Computed values

fluorine-modified germanium (100) (starting surface: clean, p(2×2) asymmetric dimers, amount added: 15.6 atoms/nm²), recoil ejection of GeF3 from the surface, T = 0 K, supercell area 1.28 nm², outward normal recoil of the whole GeF₃ species, with its Ge atom 1.12 Å deeper than the topmost atom and 1 Ge–Ge bond to the surface by PBEsol on r²SCAN geometries (remark: the same calculation in r2SCAN missed its lab check on differences between elements' cohesive energies) => energy to remove a neutral GeF₃ fragment to infinity without any relaxation 2.70 eV
O vacancy near the interfaces of Hf₀.₅Zr₀.₅O₂ over SiO₂ on Si(001), 0.9 Å into the amorphous SiO2 from interface 2, the first interface of SiO2 with Hf0.5Zr0.5O2, at a site bonded to 1 Si + 1 Zr, Fermi level at the VBM of Si, against O2 molecules by r2SCAN (remark: one site in one model; includes a wider rearrangement of the stack; not checked against measurements) => ΔEf, charge state +2 3.44 eV
OH-terminated α-cristobalite SiO₂(101) with 4.9 OH nm⁻² as single silanols, reaction O-SiMe2Cl* + H2O → O-SiMe2(OH)* + HCl (co-reactant's ligand exchange; following O-H* + SiMe2Cl2 → O-SiMe2Cl* + HCl; the grafted Si is bonded to one O of the surface), A_cell = 1.63 nm² by r²SCAN+rVV10 => zero-point correction to the barrier height measured from the adsorbed reactants 0.03 eV, zero-point energy of the transition state relative to that of the isolated reactants 0.14 eV, ZPE contribution to the adsorption energy of the intact reactant 0.11 eV, ΔZPE (separated reactants → separated products) -0.02 eV
ordered Ga₀.₇₅Al₀.₂₅P (P4̄3m), substitutional hafnium on the gallium site (HfGa), chemically ordered alloy by DD-RSH-CAM (remark: spin-orbit coupling matters here, and is left out; less sure for a partly filled d or f shell; this method missed its lab check) => charge-state transition level (+/0) referenced to the VBM 1.70 eV, charge-state transition level (+/0) under the CBM 0.67 eV
ordered Hf₀.₅Zr₀.₅O₂ (P1̄), interstitial platinum (Ptᵢ), chemically ordered alloy by r²SCAN with HSE06 band edges (remark: a lower state may be missing) => zero-phonon transition energy for hole capture by the q = 0 defect 2.78 eV, Franck–Condon relaxation energy on hole trapping by the 0 charge state 1.33 eV, spectral width of the emission at T = 300 K (h⁺ capture, initial q = 0) 0.68 eV
P on Si's site near the interface of SiO2 on Si0.75Ge0.25(001) strained to Si, interface 1, depth 1.1 Å into a-SiO₂, 4 oxygen neighbors by HSE06 (remark: one site in one model) => net spin moment of the cell at charge -1 0.00 μ_B, nearest-neighbor distance of the P atom, to O, charge state -1 1.602 angstrom, IAO partial charge on P (charge state -1) 1.32 e
theta-Al₂O₃, fluorine–fluorine complex (FO–FO), charge +1, spin 1/2, on the O site with 3 Al at a mean 1.83 Å and the O site with 3 Al at a mean 1.79 Å, about C1 symmetry, nucleus: O with 3 Al at 1.75 to 1.86 Å, 3.39 Å from the atom with the most spin by r²SCAN on HSE06 geometries (remark: this charge is never the stable one; in a test radical the isotropic part was over 25% off the all-electron value) => Fermi contact hyperfine coupling a_iso of ¹⁷O -70.7 MHz, anisotropic ¹⁷O hyperfine coupling constant b (A∥ = a + 2b) -7.00 MHz
c-Si, copper–germanium complex (Cuᵢ–Ge_Si), charge 0, spin 1/2, about C2v symmetry, nucleus: Si with 4 Si at 2.36 Å, 4.71 Å from the atom with the most spin, mean of 2 alike by PBEsol on HSE06 geometries (remark: probably depends on the cell's size) => Voronoi atomic spin population ρ 0.005 electrons
a parallel bilayer of HfS2 on ZrS2 sliding from AbC AbC to AbC BcA stacking, sites lettered from the bottom, anions in capitals, strained to a common lattice by optB86b-vdW (remark: not checked against measurements) => peak interlayer shear stress (AbC AbC start) 479 MPa
short-circuited ZrB₂/wz-Zn₀.₆₇Mg₀.₃₃O/ZrB₂ heterostructure (Zr-terminated electrodes, all layers (0001)-oriented), t = 8 cation planes, ordered alloy with the scarcer cation in zigzag chains, ZrB₂ (AlB₂ structure) with in-plane lattice set to the film's, uniformly polarized by RPBE on r²SCAN+rVV10 geometries (remark: the same calculation in HSE06 missed its lab check; an interface reacted; sensitive to the k-mesh; carriers spilled into the film in r2SCAN+rVV10, so barriers and fields reflect a pinned band edge, not the interface) => n-type SBH (polarization away from the interface) -0.81 eV, n-type Schottky barrier with polarisation pointing towards the interface 0.03 eV, p-type SBH (polarization away from the interface) 2.61 eV, hole Schottky barrier height with polarization pointing toward the interface 1.78 eV
an O vacancy near the interface of Al2O3 on As-terminated In0.5Ga0.5As(001), 1.3 Å into the amorphous Al2O3 from interface 2, the lower As-terminated (001) face of In0.5Ga0.5As against Al2O3, at a site bonded to 3 Al by r2SCAN (remark: one site in one model; one charge is only metastable; includes a wider rearrangement of the stack; not converged with the cell's size; the same calculation in HSE06 missed its lab check) => (+1/0) charge transition level above the VBM of In₀.₅Ga₀.₅As -0.60 eV
Sc₂O₃ glass, one Ne atom, solute at rest in its lowest-energy site in one amorphous cell, centred 2.06 Å from the nearest atom of the solute-free host, minimum solute–host separation r(Ne–O) = 2.33 Å by r²SCAN+rVV10 (remark: a learned potential made the glass) => Bader effective charge of neon -0.07 e, greatest distance moved by any atom of the glass 0.31 angstrom, strain energy stored in the glass 0.31 eV
gaseous BH2(OH2), name: aquadihydridoboron by binary-encounter-Bethe (BEB) theory on G0W0 levels//ωB97X-D3(BJ) (remark: not checked against measurements) => total EI cross section (50 eV) 5.84 Å², total EI cross section (70 eV) 6.01 Å², total EI cross section (100 eV) 5.75 Å², total EI cross section (200 eV) 4.48 Å², total EI cross section (500 eV) 2.61 Å², total EI cross section (1000 eV) 1.58 Å²
aqueous Zr(OH)₂F-OZr(OH)₃ + HF + H₃O⁺ reaction (Zr–O cleavage, ZrO₂ cluster model), 3 additional explicit water molecules, 1 M preassociated etchant, incoming ligand binds to the metal first by r²SCAN-D4/SMD//B3LYP-D4 (remark: this method missed its lab check; includes the metal's uptake of water; the metal may hold too few waters; forms with a further bridge, which can be much lower, were left out) => free energy of the pre-reaction complex with respect to the isolated reactants at 25 °C -125.2 kJ mol⁻¹, relative Gibbs energy of TS2 (2 H transfers, 25 °C, separated reactants = 0) -129.1 kJ mol⁻¹, Gibbs free energy of TS3 (Zr-O bond cleavage) relative to the separated reactants at 25 °C -115.8 kJ mol⁻¹
amorphous In-Ga-Zn oxide (In:Ga:Zn = 3:1:1), O atom (bonded to 2 In and 1 Ga; 1.75 Å from the defect) at interstitial H (charge +1; as a hydroxyl; nearest metals In at 2.6 Å, Ga at 2.7 Å, In at 2.7 Å, In at 2.9 Å and In at 3.0 Å) by r2SCAN (remark: such values missed their lab check; a learned potential made the glass) => ¹⁷O quadrupole coupling constant (C_Q) 2.28 MHz, electric field gradient asymmetry parameter 0.46
intermediate IM2 in the W-O bond-breaking reaction of HF₂⁻(aq) with the WO₃ model cluster WO₂(OH)-OWO₂OH, 2 further explicit waters, etchant at 1 mol/L, a path on which the metal first binds the new group; at this point: with the bond whole and a new group other than water on the metal by ωB97M-V/SMD//B3LYP-D4 => Wiberg index of the scissile W–O bond to the leaving group 0.79, q_IAO(central W) 2.11 e, q_IAO(leaving O) -0.83 e
4H-SiC, substitutional ruthenium on the silicon site (RuSi), 4H polytype, charge -1, spin 1/2, on the hexagonal site of Si, about Cs symmetry, nucleus: Si with 4 C at 1.87 to 1.90 Å, 3.09 Å from the atom with the most spin, mean of 2 alike by r²SCAN on HSE06 geometries => Voronoi atomic spin population ρ 0.008 electrons
Ga₂O₃ glass, reaction Ga-O + HCl → Ga-Cl + H-O of one molecule with one Ga-O bond, one scissile bond of 2.03 Å picked for a low-energy TS, attacked Ga centre bearing 5 O, departing O bearing 4 Ga at 92°, 94° and 138° to the scissile bond by rev-vdW-DF2 on r²SCAN+rVV10 geometries (remark: the same calculation in r2SCAN+rVV10 missed its lab check on reaction energies; a learned potential made the glass; other bonds change too; the search is unsure in glasses with a metal; the molecule splits at another bond first) => ΔEr with respect to the isolated gas molecule and the empty glass host (exothermic if < 0) 0.03 eV
amorphous oxide of In and Zn in the atomic ratio 1:2, O atom (bonded to 2 In and 2 Zn; 2.88 Å from the defect) at an O vacancy (charge 0; the missing O was bonded to 3 In and 2 Zn; nearest metals Zn at 1.6 Å, In at 1.9 Å, In at 2.4 Å, Zn at 2.4 Å and In at 2.7 Å) by r2SCAN (remark: not checked against measurements; a learned potential made the glass; includes a lasting rearrangement of the glass; with the core hole its sign may differ) => O 1s binding energy shift in the initial-state approximation, relative to the O mean in the pristine film 0.01 eV, change in the atom's initial-state O 1s binding energy on introducing the defect -0.03 eV
gas-phase reaction W(CO)5(NCMe) → W(CO)4(NCMe) + CO, NCMe: acetonitrile by a collision-limit estimate on ωB97M(2)//PBE0-D3(BJ) (remark: not checked against measurements) => log10 of an upper bound on the high-pressure rate constant in s⁻¹ at 200 °C -1.4, log10 of an upper bound on the high-pressure rate constant in s⁻¹ at 300 °C 2.1, log10 of an upper bound on the high-pressure rate constant in s⁻¹ at 400 °C 4.5
single Pd adatom at a close-packed step of Pt(100) by transition-state theory on r²SCAN+rVV10 (remark: this method missed its lab check on barriers; the program warned about an electronic state) => hopping rate per path along the step edge, at its foot, at 25 °C 3200 s⁻¹, hopping rate per path along the step edge, at its foot, at 100 °C 210000 s⁻¹, hopping rate per path along the step edge, at its foot, at 250 °C 2.6e+07 s⁻¹, hopping rate per path along the step edge, at its foot, at 400 °C 3.7e+08 s⁻¹
O vacancy near the interface between amorphous HfO₂ and monolayer WSe₂, HfO₂ on top, interface 1, depth 2.5 Å into a-HfO₂, 3 hafnium neighbors by HSE06+D3(BJ) (remark: one site in one model; a metastable level; this method missed its lab check) => energy separation from the monolayer WSe₂ VBM up to the (+1/0) transition level 1.55 eV, trap depth ε(+1/0) below the monolayer WSe₂ CBM 0.20 eV, Et − Ev (+1/0), a-HfO₂ 3.90 eV, E_CBM(a-HfO₂) − ε(+1/0) 1.65 eV
gas-phase dissociative electron attachment e⁻ + SeMe(NEt2) → SeMe⁻ + NEt2 by r²SCAN-D4//ωB97X-D3(BJ) (remark: not checked against measurements) => thermochemical threshold at 0 K 0.12 eV
solid La2(C4H14NSi2)6 (C4H14NSi2 has SMILES C[SiH](C)[N-][SiH](C)C), molecular crystal, space group P-1, 2 formula units per primitive cell by r²SCAN-D4//rev-vdW-DF2 (remark: the same calculation in rev-vdW-DF2 missed its lab check on differences between like compounds; melting and decomposition are ignored; this method overstates metal-organics' vapor pressures, on average over tenfold) => common logarithm of the equilibrium vapor pressure in Pa at 25 °C -3.7, common logarithm of the equilibrium vapor pressure in Pa at 100 °C 1.7, common logarithm of the equilibrium vapor pressure in Pa at 150 °C 4.2, common logarithm of the equilibrium vapor pressure in Pa at 200 °C 6.1